Simulation summary

According to r2SCAN on HSE06 geometries, a substitutional Fe dopant (Fe_{Si}) in Si (charge 0, spin 2, about Cs symmetry, nucleus: Si with 4 Si at 2.35 to 2.36 Å, 5.94 Å from the atom with the most spin, mean of 2 alike) (remark: the isotropic part lacks core polarization) has an isotropic HFCC of ²⁹Si of -4.38 MHz and an anisotropic part b of the silicon-29 hyperfine interaction (where A∥ = a + 2b) of -0.74 MHz.